DFT results

| Formula | System | Functional | Mean length of the bonds involved in the stretch [Å] |
|---|---|---|---|
| α-cristobalite SiO2(101) with 4.9 single silanols per nm² | band of the O-H stretch of weakly hydrogen-bonded OH bonded to Si (one mode per cell) at the reacting site before the step O-H* + Ru(EtCp)(dmpd) → O-Ru(EtCp)* + Hdmpd (dmpd = 2,4-dimethylpentadienyl), 1.6 nm² cell | rev-vdW-DF2 | 0.981 |